Simulation summary

| Compound | Method | Remark | Result |
|---|---|---|---|
| single Au adatom on a 1-ML pseudomorphic Au film on Ru(0001) | r2SCAN+rVV10 | the added element's arrangement is assumed | minimum adatom–Au distance in the ground-state adsorption geometry 2.73 Å; height above the topmost atom of the clean surface at the most stable adsorption site 2.20 Å; q_Bader at the most stable adsorption site -0.09 e; unsigned Hirshfeld spin moment of the adatom in its ground-state adsorption site 0.00 μB; energy in the hcp hollow less that in the fcc hollow 0.025 eV |
| Au self-adatom on Au(100) | r2SCAN+rVV10 | - | minimum adatom–Au distance at the TS of the lowest-barrier hop 2.61 Å; transition-state height above the clean surface's topmost atom, for the lowest-barrier hop 2.05 Å; Bader charge at the saddle point of the lowest-barrier hop -0.10 e; size of the adatom's Hirshfeld spin moment at the activated state of the easiest hop 0.00 μB |